| formula | symmetry | system | theory | result |
|---|---|---|---|---|
| lutetium uranium oxide Lu₂UO₆ | Immm | - | HSE06 | calculated band-gap energy 2.82 eV |
| chalcopyrite ZnSiP2 | I-42d | - | strained cells' levels (r2SCAN, without spin-orbit coupling) | hole deformation potential 1.6 eV |
| Li5BiS4 | Immm | - | HSE06 | net spin moment 0.00 μB/atom |
| copper mercury indium sulfide Cu₂HgIn₂S₅ | C222₁ | temperature: 300 | HSE06 | κ_L along the highest-κ_L direction (BTE, HSE06, 300 K) 2.54 W/mK; isotopically pure mean κ_L at 300 K (HSE06, BTE) 2.10 W/mK; four-phonon scattering fraction for heat-carrying phonons at 300 K (BTE, HSE06) 27.3 %; thermal-conductivity-weighted median phonon mean free path at 300 K from HSE06 BTE calculations 77.3 nm; a-axis lattice thermal conductivity at 300 K (BTE, HSE06) 1.48 W/mK; HSE06-BTE κ_l ∥ b at 300 K 2.24 W/mK |
| Ru2GeP | P21/c | - | r2SCAN | volumetric mass density 9.06 g cm⁻³; E_hull (compound itself excluded from the hull) -7 meV per atom; cohesive energy 5.44 eV per atom; D(E_F) 0.29 per eV per atom |
| silver zinc indium telluride AgZn₂InTe₄ | I4̄2m | - | r2SCAN | lattice thermal conductivity κ_a at 300 K from r2SCAN BTE calculations 3.87 W/mK; lattice thermal conductivity along the b axis at 300 K (BTE, r2SCAN) 3.87 W/mK; lattice thermal conductivity κ_L in the c direction at 300 K from the phonon BTE with the r2SCAN functional 3.63 W/mK; κ-weighted median phonon MFP (r2SCAN, BTE, 300 K) 108.9 nm; mean κ_lat at 300 K with no phonon–isotope scattering (r2SCAN phonon BTE) 3.82 W/mK; four-phonon (4ph) share of scattering among the phonons responsible for heat transport at 300 K from the Peierls–Boltzmann equation in r2SCAN 21.2 % |
| NaFeSnO4 | Pmc21 | - | Boltzmann equation in r2SCAN+U | relative contribution of phonon coherences to the lattice thermal conductivity at 300 K (BTE, r2SCAN+U) 7.01 %; r2SCAN+U average phonon linewidth-to-frequency ratio at 300 K 1.9 % |
| magnesium zinc telluride MgZn₄Te₅ | I4̄ | - | r2SCAN+rVV10 | volumetric mass density 5.27 g cm⁻³; E_hull (compound itself excluded from the hull) 10 meV per atom; cohesive energy 2.73 eV per atom |